DFT results

monoclinic ZrO2 in P21/c, Cr on Zr's site, charge 0, spin 1, about C1 symmetry, nucleus: O with 1 Cr at 1.79 Å and 2 Zr at 2.25 to 2.27 Å, 1.79 Å from the atom with the most spin / DFT-HSE06 / ¹⁷O HFC principal value Aii (lowest in magnitude) -8.24 MHz / ¹⁷O principal hyperfine coupling constant (middle by magnitude) 8.94 MHz / largest-magnitude principal value of the ¹⁷O hyperfine tensor 19.0 MHz / core contribution to the ¹⁷O Fermi contact term -5.15 MHz
monoclinic hafnium oxide in P21/c, No. 14, (Y_Hf + Ta_Hf) complex, charge +1, spin 1/2, about C1 symmetry, nucleus: O with 2 Hf at 2.14 to 2.15 Å and 1 Y at 2.37 Å, with the most spin / DFT-HSE06 / ¹⁷O HFC principal value Aii (lowest in magnitude) 73.8 MHz / ¹⁷O principal hyperfine coupling constant (middle by magnitude) 74.2 MHz / largest-magnitude principal value of the ¹⁷O hyperfine tensor -281 MHz / core contribution to the ¹⁷O Fermi contact term 100 MHz
HZO in Pc, No. 7, (N_O + Mg_Hf) complex, polar orthorhombic phase, Hf and Zr in alternate (001) planes, charge +2, spin 1/2, on the O site with 2 Hf and 1 Zr at a mean 2.11 Å, about C1 symmetry, nucleus: O with 1 N at 1.34 Å, 1 Mg at 2.09 Å, 1 Zr at 2.39 Å and 1 Hf at 2.89 Å, 1.34 Å from the atom with the most spin / DFT-HSE06 / ¹⁷O HFC principal value Aii (lowest in magnitude) 13.1 MHz / ¹⁷O principal hyperfine coupling constant (middle by magnitude) 15.5 MHz / largest-magnitude principal value of the ¹⁷O hyperfine tensor -95.8 MHz / core contribution to the ¹⁷O Fermi contact term 28.6 MHz
rutile germanium dioxide in P42/mnm, No. 136, vanadium incorporated on the germanium sublattice, charge -1, spin 1, about D2h symmetry, nucleus: O with 3 Ge at 1.86 to 1.93 Å, 3.46 Å from the atom with the most spin, mean of 4 alike / DFT-HSE06 / ¹⁷O HFC principal value Aii (lowest in magnitude) -1.40 MHz / ¹⁷O principal hyperfine coupling constant (middle by magnitude) -1.74 MHz / largest-magnitude principal value of the ¹⁷O hyperfine tensor -2.34 MHz / core contribution to the ¹⁷O Fermi contact term 0.09 MHz